Simulation summary

Formula; Space group; System; Theory; Remark; Result
SiCl3OC(CH3)(CHC(CH3)(O)) on the Ni/Si termination of NiSi(111); -; -; rev-vdW-DF2; a lower, chelated state may have been missed; "shortest bond from adsorbate O to surface Si 1.69 Å; shortest bond from adsorbate C to surface Si 2.01 Å; longest C-C bond length within the adsorbate 1.53 Å; longest C-O bond length within the adsorbate 1.46 Å; O-Si bond length within the adsorbate 1.62 Å; longest Si-Cl bond length within the adsorbate 2.05 Å"
Ni3Si; Pm-3m, #221; N interstitial defect; PBEsol + defect scattering theory; "not checked against measurements; may not be converged with the cell's size"; residual resistivity in the dilute limit 53.0 μΩ cm per at.%
Si replacing Ti at the (113) twin boundary of C54-type TiSi2; -; 2.79 solute atoms per nm², axes named a < b < c; LAK + Landauer transport; "the same calculation in r2SCAN missed its lab check on pure metals' clean boundaries; may not be converged"; "specific resistance added to the clean boundary's 0.61 fΩ m²; specific resistance 2.27 fΩ m²; mean electron reflection probability 57.9 %; Landauer conductance per area 0.2546 ×10¹⁵ S/m²"
the reaction CHCHCHCHCH* + O* → CHCHCCHCH* + OH* on Mo(110); -; -; optB88-vdW//rev-vdW-DF2; the same calculation in rev-vdW-DF2 missed its lab check; activation barrier from the separately adsorbed reactants 1.50 eV
Lu-doped zinc-blende Al0.67Sc0.33N (4.17% of cations replaced); -; cell and ions relaxed to zero stress, single Al30Sc16Lu2N48 SQS cell; GGA-PBEsol; not checked against measurements; lattice constant a 4.562 Å
AlSb; -; Cl interstitial defect; r2SCAN+rVV10; -; distance from the Cl atom to its nearest neighbour, Al (charge +1) 2.19 Å
Ti6Si2B; P-62m, #189; cell and coordinates from the r²SCAN meta-GGA; LAK + Boltzmann transport with a constant mean free path; "the same calculation in r2SCAN missed its lab check; so anisotropic that a polycrystal's value can lie far from the mean"; "apparent carrier density from the size of the mean Hall coefficient at 295 K 1.56 ×10²² cm⁻³; Hall mobility at 295 K per nm of mean free path 2.29 cm²/(V s)"
gaseous CoF3⁺; -; sextet, cation of: cobalt trifluoride; ωB97X-D3(BJ); a ground state's spin is unsure; "Hirshfeld charge on the Co atom 1.05 e; Hirshfeld charge on each F atom -0.02 e; Hirshfeld spin population on the Co atom 3.35; Hirshfeld spin population on each F atom 0.55"
Zn on Sn's site in free-standing monolayer 1T-SnS2; -; -; r2SCAN+rVV10 + SOC; "the same atoms are lower as another defect; an unsure charge correction; such values missed their lab check"; "transition level above valence band (+2/0) 0.15 eV; transition level below conduction band (+2/0) 1.81 eV; transition level relative to the vacuum level (+2/0) -6.97 eV"
β-ZrF4(100) surface; -; ligand transfer F* + Al(CH3)3 → CH3* + AlF(CH3)2, which hands CH3 to a top Zr atom (originally bonded to 6 F), 1.54 nm² surface cell; r2SCAN+rVV10; -; "zero-point correction to the activation barrier (from the adsorbed state) -0.04 eV; zero-point correction to the transition-state energy (relative to the separated reactants) 0.07 eV; zero-point correction to the adsorption energy before reaction 0.11 eV; zero-point correction to the reaction energy (from the separated reactants to the separated products) -0.01 eV"
rutile (TiO2); -; Cr interstitial defect; r2SCAN meta-GGA; -; "Bader charge of the Cr atom (defect charge +6) 2.25 e; Bader charge of the Cr atom (defect charge +4) 2.03 e; Bader charge of the Cr atom (defect charge +3) 1.81 e; Bader charge of the Cr atom (defect charge +2) 1.73 e"
clean Si(001)-(2×1) with a top layer of Sb; -; neutral Ge atom on Si's site, 2.36 nm² surface cell; ωB97M-V//r2SCAN+rVV10; "r2SCAN+rVV10 missed its lab check; includes a rearrangement of the surface"; segregation energy from the ninth atomic layer to the third atomic layer (under a dimer row) (negative if favourable) 0.04 eV
Ni2Si; Pnma, #62; diffusion of interstitial H; PBEsol on rescaled r2SCAN geometries; "not checked against measurements; reaching this path from the most stable site may cost more"; "migration barrier for diffusion within the (100) plane (without zero-point energy) 0.51 eV; migration barrier for diffusion within the (100) plane (with zero-point energy from r2SCAN) 0.54 eV"
gaseous RuI2(CO)2; -; name: dicarbonyldiiodoruthenium; PBE0-D3(BJ)//ωB97X-D3(BJ); not checked against measurements; "vertical ionization energy 8.42 eV; adiabatic ionization energy 8.42 eV; adiabatic electron affinity 3.10 eV"
bixbyite In2O3; -; Hf replacing In next to an O self-interstitial, charge -1, on the In site with 6 O at 2.13 to 2.23 Å, atom: O with 1 Hf at 2.02 Å, 3 In at 2.14 to 2.38 Å and 4 O at 2.46 to 2.58 Å, part of the defect; r2SCAN ΔSCF; such values missed their lab check; "core-level O 1s binding-energy shift (relative to the perfect crystal) -1.45 eV; initial-state part of the O 1s shift (relative to the perfect crystal) -1.63 eV; final-state (screening) part of the O 1s shift (relative to the perfect crystal) 0.18 eV"
NiAl; Pm-3m; N migration by the interstitial mechanism; PBEsol + harmonic transition-state theory on rescaled r2SCAN geometries and vibrations; not checked against measurements; "log10 of the diffusivity in m²/s (100 °C) -12.7; log10 of the diffusivity in m²/s (400 °C) -10.0; log10 of the diffusivity in m²/s (800 °C) -8.8; activation energy of diffusion (Arrhenius slope at 400 °C) 0.44 eV; log10 of the diffusion prefactor D0 in m²/s (400 °C) -6.7"
α-cristobalite SiO2(101) with 4.9 single Si-OH groups per nm²; -; "reaction O-SiMe2(NMe2)* + NH2 → O-SiMe2(NMeCH2)* + NH3 (hydrogen abstraction by a radical; following O-H* + SiMe2(NMe2)2 → O-SiMe2(NMe2)* + HNMe2; the grafted Si is bonded to one O of the surface), 1.63 nm² surface cell"; HSE06-D3(BJ)//r2SCAN+rVV10; not checked against measurements; "adsorption energy before reaction (negative if bound) -0.10 eV; reaction energy (from the separated reactants to the separated products) -0.62 eV; reaction energy (from the separated reactants to the adsorbed products, before desorption) -0.79 eV; desorption energy of the gaseous product 0.17 eV"
breaking of the Si-N bond by F⁻(aq) in silicon nitride modeled as the cluster Si(OH)3-NHSiH3; -; 1 further explicit water, etchant at 1 mol/L, associative path; ωB97M-V/C-PCM//B3LYP-D4; "this method missed its lab check; in ωB97M-V/SMD it lies below a neighboring minimum, so is no barrier from that side; with so few waters the separated reactants lie too high, so the etchant seems too reactive"; "Gibbs energy of the second transition state relative to the separated reactants (H transfer, 25 °C) 35.8 kJ/mol; Gibbs energy of the third transition state relative to the separated reactants (Si-N breaks and H transfer, 25 °C) 36.2 kJ/mol"
aqueous cleavage of the Ga-O bond of [Ga(H2O)5-OH2]³⁺ by water; -; pure water, 3 explicit water molecules added, exchange of coordinated water with solvent; B3LYP-D4/C-PCM; "this method missed its lab check; continuum solvation is poor at so high a charge; ωB97M-V's barriers on metals are below measured ones"; Gibbs energy rise at 25 °C (between the two points that set ωB97M-V's barrier) 45.7 kJ/mol
AbA BcB AbA polytype of 3-layer WSe2; -; notation starts at the bottom, capitals mark anions, charge added by symmetric dual gating, carriers thermalized at 300 K, structure kept fixed, step is the potential change from the lower vacuum to the upper, each extrapolated to the plane centered between the outermost atoms; DFT-LDA; the same calculation in r2SCAN+rVV10 missed its lab check; "electrostatic potential step with 3×10¹³ holes per cm² 0.0 mV; electrostatic potential step with 1×10¹³ holes per cm² 0.0 mV; electrostatic potential step with 0.3×10¹³ holes per cm² 0.0 mV; electrostatic potential step with no carriers 0.0 mV; electrostatic potential step with 0.3×10¹³ electrons per cm² 0.0 mV; electrostatic potential step with 1×10¹³ electrons per cm² 0.0 mV"
amorphous InGaZnO4; -; Zn atom (bonded to 5 O at 1.95 to 2.37 Å), defect-free, quenched sample 7; LAK on r2SCAN geometries; "such values missed their lab check; a learned potential made the glass; the sign means little, as η is near 1"; quadrupole coupling C_Q of ⁶⁷Zn 13.7 MHz
Si–O bond cleavage in Si(OH)3-OSi(OH)3 (SiO2 cluster model) by HF with H3PO4 in aqueous solution; -; 3 additional explicit water molecules, 1 M preassociated etchant, associative pathway; ωB97M-V/SMD//B3LYP-D4; this method missed its lab check; "gas-phase electronic part of the Gibbs energy barrier at 25 °C -38.2 kJ/mol; continuum solvation part of the Gibbs energy barrier at 25 °C 12.6 kJ/mol; zero-point part of the Gibbs energy barrier at 25 °C 18.2 kJ/mol; thermal enthalpy part of the Gibbs energy barrier at 25 °C -8.3 kJ/mol; entropic (-TΔS) part of the Gibbs energy barrier at 25 °C 75.4 kJ/mol"
cubic Y2O3; Ia-3, #206; O monovacancy next to an O monovacancy, most stable geometry for each charge state; r2SCAN meta-GGA; "the supercell may bias an open shell's anisotropy; not checked against measurements"; "lowest principal value of the elastic dipole (positive if it expands the crystal) (charge +1, Fermi level at the valence band top) -0.7 eV; middle principal value of the elastic dipole (positive if it expands the crystal) (charge +1, Fermi level at the valence band top) 2.6 eV; highest principal value of the elastic dipole (positive if it expands the crystal) (charge +1, Fermi level at the valence band top) 3.0 eV"
gallium zinc oxide (amorphous, 1 Ga per 1 Zn); -; "O atom (neighbours Ga at 1.86 Å (which has 4 O), Ga at 1.87 Å (4 O), Zn at 2.01 Å (4 O); 2.56 Å from the defect) at interstitial H (charge 0; as H on metal; nearest metals Zn at 1.7 Å, Zn at 2.0 Å, Ga at 3.0 Å, Ga at 3.1 Å and Ga at 3.1 Å)"; HSE06 on r2SCAN geometries; "a learned potential made the glass; this form is never the stable one in HSE06"; "isotropic ¹⁷O hyperfine coupling -50.7 MHz; principal ¹⁷O hyperfine value (smallest in size) -34.5 MHz; principal ¹⁷O hyperfine value (middle in size) -34.7 MHz; principal ¹⁷O hyperfine value (largest in size) -82.8 MHz"
clean Ge(001)-2×1, strained by −3.0% in its plane; -; "reaction SiHCl3(g) → SiHCl2* + Cl* (dissociative adsorption; the two halves go to the two atoms of one dimer) at whichever two nearby dimer atoms give the lowest path (bare Ge and bare Ge), 2.41 nm² cell"; r2SCAN+rVV10; -; "zero-point correction to the activation barrier (from the adsorbed state) -0.02 eV; zero-point correction to the transition-state energy (relative to the separated reactants) -0.01 eV; zero-point correction to the adsorption energy before reaction 0.01 eV; zero-point correction to the reaction energy (from the separated reactants to the product) 0.01 eV"
MgO; -; B replacing Mg next to Na replacing Mg, charge 0, Cs symmetry, local vibrational mode: the 3rd highest of 4, mostly of atoms other than the defect's B and Na; HSE06 at r2SCAN's lattice; its lab check passed, but had no case like this; harmonic wavenumber 872 cm-1
stack of MoSe2, MoSe2 and WSe2 (bottom to top) in AbA BaB CbC stacking; -; stacking written from the bottom layer up, anion sites capitalized, lattice mismatch fully accommodated by strain; rev-vdW-DF2; not checked against measurements; "lattice constant 3.296 Å; interlayer binding energy (per interface) 22.78 meV/Å²; electrostatic potential step (vacuum above minus below) 94.7 mV; out-of-plane 2D polarization (positive upward) 0.838 pC/m"
Cu 2-atom cluster on dimerized Si(100)-(2×1) carrying a single H on every dimer atom; -; lowest-energy isomer identified, without surface reaction; GGA-PBEsol; the same calculation in r2SCAN+rVV10 missed its lab check; "energy per atom relative to the bulk metal 1.39 eV; binding energy per atom against free atoms (positive if bound) 2.68 eV"
β-Si3N4; -; N monovacancy next to a H interstitial defect, charge +1, spin 1/2, on the N site with 3 Si at a mean 1.73 Å, about Cs symmetry, nucleus: N with 3 Si at 1.71 to 1.74 Å, 3.8 Å from the atom with the most spin, mean of 2 alike; DD-PBE0 on HSE06 geometries; this charge is never the stable one; "isotropic ¹⁴N hyperfine coupling a 7.80 MHz; axial ¹⁴N hyperfine coupling b (A∥ = a + 2b) 1.29 MHz; quadrupole coupling eQVzz/h of ¹⁴N -2.22 MHz; net spin on the atom (in its Voronoi cell) 0.023 electrons"
Al atom dissolved interstitially in amorphous Si2N2O; -; q = 0, average of the lowest-energy sites of the cells; r2SCAN meta-GGA; "not checked against measurements; a learned potential made the glass; charge or spin leaves the guest in some cells; the guest binds to a flaw of the glass in some cells; the glass settled further in some cells"; "solution energy (against bulk Al) 0.07 eV; solution energy (against a free Al atom) -3.52 eV"
polar orthorhombic (Pca21) ZrO2 with Er on 6.25% of the cation sites and compensating vacancies on 1.56% of the O sites; -; (111) film at +2% biaxial strain, one quasi-random Zr30Er2O63 cell, single domain, axis 1 the long one and 3 along the polarization as counted from fluorite; r2SCAN+rVV10; not checked against measurements; "elastic constant C11 289 GPa; elastic constant C22 360 GPa; elastic constant C33 362 GPa; elastic constant C23 112 GPa; elastic constant C13 81 GPa; elastic constant C12 105 GPa"
bare Cu(111) surface; -; "reaction Ru(tmm)(CO)3 → Ru(tmm)(CO)2* + CO* (Ru(tmm)(CO)3 = tricarbonyl(trimethylenemethane)ruthenium) at a full inhibitor layer of hexanethiol (bound by HexSH → C6H13S* + ½ H2; 6.1 per nm²), less one molecule per cell,, in-plane cell area 1.48 nm², pressure of the gas 10 Pa"; transition-state theory on r2SCAN+rVV10; "not checked against measurements; an unconfirmed saddle; the inhibitors move aside, over an unknown barrier; the product can fall back, so it assumes a further step that takes 1 s; with estimated vibrations"; "log10 of the net rate per site in s⁻¹, ignoring competing reactions (150 °C) -36.7; log10 of the net rate per site in s⁻¹, ignoring competing reactions (250 °C) -32.2; log10 of the net rate per site in s⁻¹, ignoring competing reactions (350 °C) -29.2"